DFT results

When an interstitial H2 molecule in a-InGaZnO of composition In:Ga:Zn = 1:4:1 (averaged over sites bordering voids) is calculated with HISS + transition-state theory with r2SCAN prefactors (remark: a learned potential made the glass; not checked against measurements), the log10 of the lowest-barrier hop's rate per second (charge 0, from H2 to one H on metal and a hydroxyl, at 100 °C) is 0.2, the log10 of the lowest-barrier hop's rate per second (charge 0, from H2 to one H on metal and a hydroxyl, at 250 °C) is 3.6 and the log10 of the lowest-barrier hop's rate per second (charge 0, from H2 to one H on metal and a hydroxyl, at 400 °C) is 5.4.